{"formula": "CrNbN2", "sg": "P4/mmm", "xc": "DFT (PBE)", "magnetic moment [μ_B/atom]": 0.6}
{"formula": "Sr2Fe2O5", "sg": "Cc", "xc": "PBE+U", "magnetic moment [μ_B/atom]": 0.0}
{"formula": "Li2Mn3TaO8", "sg": "C2/m", "xc": "hybrid DFT (HSE06)", "magnetic moment [μ_B/atom]": 0.3}
{"formula": "TiCo", "sg": "Pm-3m", "xc": "DFT (PBE)", "remark": "not the ground state; doubtful", "magnetic moment [μ_B/atom]": 0.4}